Simulation summary

compound, symmetry, system, method, remark, result
CdC12N2H10Br2, "P-1, triclinic", "(01-1) surface plane, H-terminated, with Br beneath", r2SCAN+rVV10, -, outer atoms move out from slab middle (H) 0.08 Å
BaMn2As2, "I4/mmm, tetragonal", "(001) surface plane, terminated by half a layer of Ba, with As beneath", r²SCAN, "The ionisation energy lies outside the usual range, so it may be wrong", outer atoms move out from slab middle (Ba) -0.55 Å
Sc4MgRh5, "P4/mmm, tetragonal", "(101) surface plane, ScRh-terminated, with ScRh and MgRh beneath", r²SCAN, -, outer atoms move out from slab middle (Sc) -0.08 Å; outer atoms move out from slab middle (Rh) -0.28 Å
LaY2Ni9, "R-3m, rhombohedral", "(01-12) surface plane, terminated by 3 Ni, with Y beneath", r²SCAN, -, outer atoms move out from slab middle (Ni) -0.22 Å
Mg3Pd4Ga, "I4/mmm, tetragonal", "(114) surface plane, Mg3Pd4Ga-terminated, with Mg3Pd4Ga beneath", r²SCAN, -, outer atoms move out from slab middle (Pd) -0.17 Å; outer atoms move out from slab middle (Ga) -0.05 Å
Cu2HgGeSe2S2, "C2, monoclinic", "(001) surface plane, terminated by half a layer of Hg, with Se beneath", r²SCAN, -, outer atoms move out from slab middle (Hg) -1.01 Å
BaHf4S8, "R-3m, rhombohedral", "(0001) surface plane, terminated by half a layer of Ba, with 4 S beneath", r2SCAN+rVV10, -, outer atoms move out from slab middle (Ba) -0.37 Å
Cr2Al, "I4/mmm, tetragonal", "(110) surface plane, Cr2Al-terminated, with Cr2Al beneath", r²SCAN, -, outer atoms move out from slab middle (Cr) 0.02 Å; outer atoms move out from slab middle (Al) 0.10 Å
FeMoN2, "P63/mmc, hexagonal", "(0001) surface plane, terminated by half a layer of Fe, with N beneath", r²SCAN, -, outer atoms move out from slab middle (Fe) -0.24 Å
Sr6TaO8, Fm-3m, "(110) surface, ending in half a plane of Sr over 2 O", r²SCAN, -, outer atoms move out from slab middle (Sr) -0.23 Å
fcc In, -, "(110) surface plane, In-terminated, with In beneath", r²SCAN, -, outer atoms move out from slab middle (In) -0.19 Å
CaPdIn2, "Cmcm, orthorhombic", "(100) surface plane, CaPdIn2-terminated, with CaPdIn2 beneath", r²SCAN, -, outer atoms move out from slab middle (Ca) -0.13 Å; outer atoms move out from slab middle (Pd) -0.14 Å; outer atoms move out from slab middle (In) 0.03 Å
alpha-SnF2, "C2/c, monoclinic", "(10-1) surface plane, F-terminated, with F beneath", r²SCAN, -, outer atoms move out from slab middle (F) -1.32 Å
chalcopyrite MgSiAs2, I-42d, "(101) surface, ending in half a plane of As over Mg", r²SCAN, -, outer atoms move out from slab middle (As) -0.34 Å
Sc3SiSe2, "C2/c, monoclinic", "(110) surface plane, terminated by half a layer of Sc, with Se beneath", r²SCAN, -, outer atoms move out from slab middle (Sc) -0.42 Å
Cs2RbFe(CN)6, P21/c, "(010) surface, ending in N (out of CN2) over CN (out of CN2), C, Cs, N, C, RbFe, C, N, Cs, C, CN2, CN2 and C", r²SCAN, -, outer atoms move out from slab middle (N) -0.24 Å
orthorhombic MnP, "Pnma, orthorhombic", "(001) surface plane, P-terminated, with Mn beneath", r²SCAN, -, outer atoms move out from slab middle (P) 0.21 Å
Pt4Zn3Al, I4/mmm, "(101) surface, ending in half a plane of Zn over Pt, Zn, Pt and Al", r²SCAN, -, outer atoms move out from slab middle (Zn) -0.10 Å
SrVN2, "P21/c, monoclinic", "(110) surface plane, terminated by half a layer of V2N4, with SrV beneath", r²SCAN, -, outer atoms move out from slab middle (V) -0.25 Å
TiCu2, "Cmcm, orthorhombic", "(001) surface plane, TiCu2-terminated, with TiCu2 beneath", r²SCAN, -, outer atoms move out from slab middle (Ti) 0.03 Å; outer atoms move out from slab middle (Cu) -0.06 Å
BaZn2Al2, "I4/mmm, tetragonal", "(101) surface plane, terminated by half a layer of Ba, with Al beneath", r²SCAN, -, outer atoms move out from slab middle (Ba) 0.02 Å
YB4, "P4/mbm, tetragonal", "(221) surface plane, terminated by half a layer of B, with Y beneath", r²SCAN, -, outer atoms move out from slab middle (B) -0.66 Å
CaV2O6, "C2/m, monoclinic", "(010) surface plane, CaV2O6-terminated, with CaV2O6 beneath", r²SCAN, -, outer atoms move out from slab middle (V) -0.14 Å; outer atoms move out from slab middle (Ca) 0.04 Å
Ca2Hf7O16, R-3, "(01-12) surface, ending in O over O, O, Hf and Ca", r²SCAN, -, outer atoms move out from slab middle (O) 0.04 Å
La2YRhAl3Si2, "Amm2, orthorhombic", "(010) surface plane, La-terminated, with Si beneath", r²SCAN, -, outer atoms move out from slab middle (La) -0.10 Å
MgNiO3, "R-3, rhombohedral", "(01-12) surface plane, O-terminated, with O and Mg beneath", r2SCAN+U, -, outer atoms move out from slab middle (O) -0.08 Å
BaPr2NiO5, "Immm, orthorhombic", "(100) surface plane, BaPr2NiO5-terminated, with BaPr2NiO5 beneath", r2SCAN+U, -, outer atoms move out from slab middle (Pr) -0.03 Å; outer atoms move out from slab middle (Ba) -0.45 Å; outer atoms move out from slab middle (Ni) -0.05 Å
CaGa2O4, P21/c, "(001) surface, ending in 2 O over O, O, CaGa, CaGa, Ga, Ga, O, O, 2 O, 2 O, O, O, Ga, Ga, CaGa and Ga", r²SCAN, -, outer atoms move out from slab middle (O) -0.15 Å
LaNi2Si2, I4/mmm, "(101) surface, ending in Si over Ni", r²SCAN, -, outer atoms move out from slab middle (Si) -0.08 Å
Ti6PdSb, "Pm-3, cubic", "(110) surface plane, terminated by half a layer of PdSb, with 2 Ti beneath", r²SCAN, -, outer atoms move out from slab middle (Pd) -0.26 Å; outer atoms move out from slab middle (Sb) 0.06 Å
Y2B3C2, "Cmmm, orthorhombic", "(001) surface plane, terminated by half a layer of Y, with B3C2 beneath", r²SCAN, -, outer atoms move out from slab middle (Y) -0.25 Å
SrRuF6, P-1, "(01-1) surface, ending in F over F, F and SrRu", r²SCAN, -, outer atoms move out from slab middle (F) -0.05 Å